tetragonal SrTiO3 (I4/mcm), Ag on Ti's site, charge -1, spin 1, about C1 symmetry, nucleus: Sr with 12 O at 2.60 to 2.98 Å, 3.37 Å from the atom with the most spin, mean of 4 alike / r2SCAN on HSE06 geometries (remark: some of the distortion may be the host's own; the isotropic part lacks core polarization) / isotropic ⁸⁷Sr hyperfine coupling a: 0.95 MHz / axial ⁸⁷Sr hyperfine coupling b (A∥ = a + 2b): -0.02 MHz
HZO (Pc, #7), substitutional strontium impurity at the hafnium site next to an oxygen-site vacancy, polar orthorhombic phase, Hf and Zr in alternate (001) planes, charge +1, spin 1/2, on the O site with 2 Hf and 1 Zr at a mean 2.11 Å, about C1 symmetry, nucleus: Sr with 7 O at 2.30 to 2.72 Å, part of the defect, 2.65 Å from the atom with the most spin / DFT-HSE06 (remark: this charge is never the stable one; the isotropic part lacks core polarization) / isotropic ⁸⁷Sr hyperfine coupling a: -2.11 MHz / axial ⁸⁷Sr hyperfine coupling b (A∥ = a + 2b): -1.68 MHz
monoclinic hafnium dioxide (P21/c, #14), substitutional silicon impurity at the hafnium site next to a substitutional strontium impurity at the hafnium site, charge -1, spin 1/2, about C1 symmetry, nucleus: Sr with 7 O at 2.27 to 2.61 Å, part of the defect, 4.41 Å from the atom with the most spin / DD-PBE0 on HSE06 geometries (remark: this charge is never the stable one; the isotropic part lacks core polarization) / isotropic ⁸⁷Sr hyperfine coupling a: -5.08 MHz / axial ⁸⁷Sr hyperfine coupling b (A∥ = a + 2b): -1.31 MHz